Crystal; Symmetry; System; Theory; Result
Ru5Ta; Amm2; -; r2SCAN meta-GGA; density of states within about 0.4 eV of the Fermi level 0.947 states/eV per atom
Li2KRbSe2; P4mm; -; DFT (PBEsol); elastic Debye temperature 239.7 K
Co4WTa; Cmmm; in the unit cell of TaWMo4; HSE12s; theoretical band gap 0.0 eV
CdIrSr2; Cm; -; DFT (PBEsol); formation energy -0.1 eV per atom
BiLaCs2S4; P2/m; -; PET-OMat-S (machine-learned potential); lowest optical phonon at the zone centre (negative if imaginary) 12.33 cm⁻¹
Li4K4TeSe3; Pm; -; r2SCAN meta-GGA; "mean distance from Te to its 4 nearest neighbours 2.893 Å; mean distance from Se to its 4 nearest neighbours 2.781 Å"
CoTe; P6_3/mmc; in the unit cell of CrTe; optB86b-vdW; "density of states within about 0.2 eV of the Fermi level 1.257 states/eV per atom; mean Fermi velocity 2.625 10⁵ m/s; spin polarisation near the Fermi level -39.32 %; largest spin moment on one atom 1.161 μB"
SiH3I; Pmn21; at 4.5 GPa; DD-r²SCANH; theoretical band gap 4.2 eV